Simulation summary

When the band of the bend of CH bonded to two O (the lower in wavenumber of 2 such; one mode per cell) at the reacting site after the step O-HfCl3* + HCOOH → O-HfCl2(O2CH)* + HCl (earlier: HfCl4 binds at O-H and loses Cl as HCl) on Q³ α-cristobalite SiO2(101) surface (4.9 SiOH nm⁻²) (1.6 nm² supercell) is calculated with r2SCAN+rVV10 (remark: such values missed their lab check in r2SCAN+rVV10; the product may have lower forms), the harmonic frequency is 1057 cm⁻¹ and the harmonic band position after H → D exchange is 899 cm⁻¹.